First-principles data

With DFT-r2SCAN, we obtain for Pt7AlGe2 (I4/mmm, No. 139) an a-axis lattice constant of 3.983 Å and a c-axis lattice parameter of 19.97 Å.

Calculations on the (110) surface of rock-salt InAs (Fm-3m) (12.0 Å film) with DFT-r2SCAN yield a surface energy per unit area of 0.59 J/m2. As measured, InAs (F-43m) has a surface energy of 0.43 J/m² (single crystal, (110) face, indentation).

With DFT-r2SCAN, we obtain for a neutral vacancy on the Ga sublattice (next to 3 N) in Ga3N2As (P6_3mc, No. 186) (48-atom supercell, referenced to the pure elements) a defect formation enthalpy ΔH_f of 1.90 eV.

Calculations on InGa3P2Sb2 (P-4m2, No. 115) with PET-OMat-S (machine-learned potential) yield a V/N of 26.7 A^3/atom.

With PET-OMAD-S (machine-learned potential), we obtain for PdAuSn8 (P2/c, No. 13) a V/N of 24.1 A^3/atom.

With PBEsol+U, we obtain for the ordered Mg0.5Zn0.5Se(110) surface (Pna2_1, No. 33) (10.7 Å thick) (remark: doubtful: it includes the strain energy of another functional's geometry) a surface energy per unit area of 0.57 J/m2.

With DFT-r2SCAN, we obtain for Mo replacing Ti (site 3 of 4) in Ti4Nb3VN8 (Cm, No. 8) (1 of 12 replaced) an electronic DOS in a window of about ±0.4 eV centered on the Fermi energy of 0.430 states/eV per atom.

Calculations on the Cu2Ge(001) surface (P4/nmm, No. 129) (11.9 Å thick) with DFT-HSE06 (remark: doubtful: it includes the strain energy of another functional's geometry) yield a surface energy per unit area of 0.83 J/m2.

Calculations on Re replacing Mn in VMnAl2 (P4/mmm, No. 123) (1 of 8 replaced) with MACE-MPA-0 (machine-learned potential) yield an energy of substitution of 0.35 eV.

Calculations on In2S5 (C2/m) with r2SCAN+D3(BJ) (remark: doubtful) yield a harmonic mean of the directional hole effective masses of 1.445 m0.

Calculations on Na replacing K (site 4 of 4) in K4SnO4 (P-1, No. 2) (1 of 16 replaced) with r2SCAN+rVV10 yield an energy of substitution of 0.19 eV.

With DFT-PBEsol, we obtain for BaAs (P-62m, No. 189) a V/N of 34.9 A^3/atom.